DFT results

According to r2SCAN on HSE06 geometries, a Sc_Hf-H_i pair in HfO2 (#29) (charge -1, spin 1/2, about C1 symmetry, nucleus: O with 1 H at 1.03 Å, 1 Sc at 2.14 Å and 2 Hf at 2.18 to 2.30 Å, 1.03 Å from the atom with the most spin) (remark: this charge is never the stable one; the electron may be partly the host's own) has a ¹⁷O CQ of -5.86 MHz and a Voronoi spin population of the atom of 0.094 electrons.